- NaMgP (space group P4/nmm): PET-MAD-S 1.6 (machine-learned potential) formation energy per atom -0.77 eV atom⁻¹
- InNa2I3 (space group Immm, #71): r2SCAN meta-GGA average ε∞ 4.295, directionally averaged long-wavelength refractive index 2.072
- Al2In3As3P2 (space group Cm, #8): PET-OMAD-S (machine-learned potential) B0 64 GPa
- PtTi3 (space group Pm-3n, #223), +4.5% shear strain between [001] and [110]: TM density of states within about 0.2 eV of the Fermi energy 1.199 states/eV per atom, strain-induced change in total energy 5.236 meV per atom, shear stress σs 2.584 GPa
- InCuNO (space group Pmc2_1, #26): r2SCAN meta-GGA (remark: without LO-TO splitting) highest phonon wavenumber at q = 0 (without LO–TO splitting) 549 cm⁻¹
- La2SrS2F4 (space group I4/mmm, #139), -1% biaxial strain in the (001) plane: r2SCAN meta-GGA strain-induced change in total energy 1.753 meV per atom, average in-plane normal stress (+ tensile, − compressive) -1.578 GPa
- W3Hf2Ta (space group P4/mmm, #123): HSE06 hybrid DFT cell volume per atom 17.8 Å^3/atom
- Sn2PbSi (space group I-42d): DFT (PBEsol) density of states within about 0.4 eV of the Fermi energy 0.125 states/eV per atom
- Zn3CdSe4 (space group P-4m2, #115), +1.5% biaxial strain in the (110) plane: CHGNet 0.3.0 (machine-learned potential) strain-induced change in total energy 1.318 meV per atom, average in-plane normal stress (+ tensile, − compressive) 0.486 GPa
- Zn4Ra2AsP3 (space group Amm2, #38): DFT-LDA cell volume per atom 21.0 Å^3/atom
- Ta2BaO6 (space group P-31m, #162): TASK orientationally averaged effective hole mass (harmonic average) 1.239 m_0
- CdZn3Se3Te (space group Cm): OFR2 effective mass of electrons 0.10 m_0
- B2 ZnMn (space group Pm-3m, #221), on the lattice of MnAl: DFT-LDA density of states within about 0.2 eV of the Fermi energy 0.643 states/eV per atom, mean Fermi speed 2.680 10⁵ m/s, spin polarisation of the electronic states near the Fermi level -62.75 %, max. atomic spin moment ms 2.631 μ_B [observed: unstrained Mn0.50Zn0.50 (alloy, β1, CsCl type, Pm-3m): ordered moment 3.4 μB (for Mn, canted, total Mn moment, neutron diffraction)]
- ZnSnP2 (space group P-4m2), -2% biaxial strain in the (001) plane: MS2 strain-induced change in total energy 6.813 meV per atom, average in-plane normal stress (+ tensile, − compressive) -2.242 GPa
- AgGaSeTe (space group Cc): r2SCAN meta-GGA frequency of the lowest Γ-point optical mode (negative values denote imaginary frequencies) 28.67 cm⁻¹
- Mg4SSe3 (space group Pm-3m, #221): DFT (PBEsol) cell volume per atom 19.5 Å^3/atom
- Cd2HgS3 (space group I-4m2, #119): DFT (PBEsol) polycrystalline shear modulus in the Voigt-Reuss-Hill approximation 16.93 GPa, E_VRH 46.51 GPa, stiffness matrix element C11 90.12 GPa, stiffness matrix element C12 38.72 GPa, stiffness matrix element C13 54.94 GPa
- MoTaSi (space group Cmcm, #63): BLYP (remark: doubtful: it includes the strain energy of another functional's geometry) formation energy per atom -0.15 eV atom⁻¹
- AlSc2N3 (space group C2/m, #12): DD-r2SCANH calculated bandgap energy 1.51 eV
- BaCu2AlS4 (space group I-42m): DFT (PBEsol) (remark: without LO-TO splitting) highest phonon wavenumber at q = 0 (without LO–TO splitting) 447 cm⁻¹
- Mg4InGaNb2N8 (space group Pm): DFT (PBEsol) formation energy per atom -0.84 eV atom⁻¹
- CuF3 (space group R-3c, #167): r2SCAN meta-GGA lattice parameter along the a axis 5.038 Å, lattice constant c 12.93 Å, ρ 4.226 g cm⁻³, mean nearest-neighbor separation 1.869 Å, d_min(F–first shell) 1.869 Å, longest F bond length in the first coordination shell 1.869 Å
- BaGeN2 (space group P4/nmm, #129): MS1 cell volume per atom 15.6 Å^3/atom
- PbSr2 (space group Fm-3m, #225): PET-OMat-S (machine-learned potential) formation energy per atom -0.51 eV atom⁻¹
- AlTi2N (space group P6_3/mmc, #194), -0.5% biaxial strain in the (0001) plane: r2SCAN meta-GGA (remark: without LO-TO splitting) highest phonon wavenumber at q = 0 (without LO–TO splitting) 607 cm⁻¹
- Al2In3Sb5 (space group R3m, #160): DFT (PBEsol) frequency of the lowest Γ-point optical mode (negative values denote imaginary frequencies) 26.11 cm⁻¹, lattice thermal conductivity at 300 K, averaged over x, y and z 9.497 W m-1 K-1, basal-plane (⊥ c) lattice thermal conductivity at T = 300 K 11.10 W m-1 K-1, isotopically pure lattice thermal conductivity κ_pure at 300 K, averaged over x, y and z 9.574 W m-1 K-1
- In2AgLiS4 (space group I-4, #82): AM05 calculated bandgap energy 1.36 eV
- ZrHf2SiO8 (space group I-4, #82): DFT (PBEsol) calculated bandgap energy 4.22 eV
- Au2Cu (space group I4/mmm): r2SCAN meta-GGA lattice parameter along the a axis 2.839 Å, lattice constant c 11.59 Å, ρ 16.27 g cm⁻³, mean nearest-neighbor separation 2.689 Å
- Ta2YScO8 (space group P2, #3): r2SCAN meta-GGA (remark: without LO-TO splitting) highest phonon wavenumber at q = 0 (without LO–TO splitting) 823 cm⁻¹
- Nb6TiZr2 (space group Fmmm, #69), at 6 GPa: HSE06 hybrid DFT density of states within about 0.2 eV of the Fermi energy 1.159 states/eV per atom
- HfTeH2 (space group Pmn21): MACE-MPA-0 (machine-learned potential) polycrystalline shear modulus in the Voigt-Reuss-Hill approximation 56.10 GPa, E_VRH 133.9 GPa, VRH Poisson's ratio 0.194, aggregate compressional wave velocity VP 4.029 km s⁻¹, transverse elastic wave velocity in the polycrystal 2.483 km s⁻¹, θD from the mean sound velocity 337.9 K